Computed values

formula & symmetry & system & method & remark & result \\
\hline
BaPbZr2O6 & Amm2 & - & PBEsol+U & doubtful & hole effective mass (harmonic mean over directions) 1.624 mₑ \\
ordered Ga$_{0.5}$Al$_{0.5}$As & Cm & +1% biaxial strain parallel to (001) & r2SCAN & - & lattice parameter a 15.04 Å; b 4.040 Å; cell length c 9.494 Å; crystal density 4.429 g/cm³; average nearest-neighbour interatomic distance 2.458 Å; d$_{min}$(Al–first shell) 2.457 Å \\
LuGaO$_{3}$ & P6$_{3}$/mmc & +0.5% biaxial strain parallel to (0001) & PBEsol & - & calculated min. direct gap 2.951 eV \\
CoNi$_{7}$SiGe$_{7}$ & Cm & - & PET-OMat-S (machine-learned potential) & - & G$_{H}$ 51.96 GPa; modulus of elasticity (Hill average) 138.7 GPa; Voigt-Reuss-Hill Poisson ratio ν$_{VRH}$ 0.335; polycrystalline longitudinal elastic wave velocity v$_{l}$ 5.179 km/s; transverse acoustic velocity v$_{T}$ in polycrystalline form 2.581 km/s; Θ$_{D}$ (elastic) 363.1 K \\
MoPt & P-6m2 & -3% biaxial strain parallel to (0001) & PBEsol & - & ε$_{zz}$ (z normal to the (0001) plane) 2.304 % \\
KSb2NbO6 & P4mm & - & PBE+D3(BJ) & without LO-TO splitting & top zone-centre optical mode 827 cm^-1 \\
CaSeO$_{4}$ & Cmcm & in the unit cell of CaSO$_{4}$ & HSE06@PBE & - & calculated bandgap 6.1 eV \\
CdPdAl2 & Fm-3m & - & PBE & - & density of states N(E) averaged over approximately E$_{F}$ ± 0.2 eV 0.576 states/eV per atom; avg. Fermi velocity v$_{F}$ 7.140 10⁵ m/s \\
FePO$_{3}$ & C2/m & - & rev-vdW-DF2 & not the ground state & mean first-shell distance at the O site 1.563 Å \\
Rb$_{2}$TlFeF$_{6}$ & Fm-3m & - & r2SCAN & - & largest atomic spin magnetic moment 4.270 Bohr magnetons \\
ordered Cd$_{0.5}$Hg$_{0.5}$Se & P3m1 & - & PET-OMat-S (machine-learned potential) & - & V/N 30 Å^3/atom \\
Ba2TiPbO6 & P4/mmm & at 10 GPa & SevenNet-0 (machine-learned potential) & - & V/N 14 Å^3/atom \\